Computed values

Q: What does PBEsol on HSE06 geometries give for C on N's site next to Hf on Al's site in wurtzite AlN (P63mc) (charge +1, spin 1/2, about C3v symmetry, nucleus: Al with 3 N at 1.87 to 1.89 Å and 1 C at 1.97 Å, 1.97 Å from the atom with the most spin, mean of 3 alike)?
A: The ²⁷Al quadrupolar coupling constant is 2.89 MHz and the spin density integrated over the atom's Voronoi cell is 0.007 electrons.

Task: estimate the GGA-PBEsol result for boron arsenide (F-43m, No. 216) ((111)[11-2] shear with a fixed superimposed hydrostatic pressure of 8 GPa, other stresses relaxed to their hydrostatic values, stress and strain in excess of the hydrostatic preload).
Answer: Cauchy shear stress at 21% shear strain 15.6 GPa, Cauchy shear stress at 24.5% shear strain 16.5 GPa, Cauchy shear stress at 28% shear strain 17.0 GPa, Cauchy shear stress at 31.5% shear strain 17.5 GPa, Cauchy shear stress at 33.2% shear strain 17.7 GPa and Cauchy shear stress at 34.1% shear strain 17.7 GPa

Q: What does RPBE on r²SCAN+rVV10 geometries give for a shorted metal-ferroelectric-metal structure of Pca2_1 HfO<sub>2</sub>(111) with Ru(0001) as top and bottom electrodes (6 cation planes thick, hcp Ru strained to fit the film, abrupt single-domain model, polarization counted from cubic fluorite, with 1/2 N added for each outermost cation at its top interface) (remark: not checked against measurements; such voltages were far off in lab checks, mostly with the wrong sign)?
A: The built-in voltage V<sub>bi</sub> (top minus bottom electron barrier, D = 0) is 0.23 V.

Q: What does GGA-PBEsol give for Cr<sub>Sn</sub> in rutile stannic oxide (P4<sub>2</sub>/mnm, No. 136) (neutral defect with 2 unpaired electrons)?
A: The radial distance R of the 2 nearest O atoms from Cr is 1.93 angstrom and the distance from Cr to each of its 3rd to 6th closest O neighbors is 1.95 angstrom.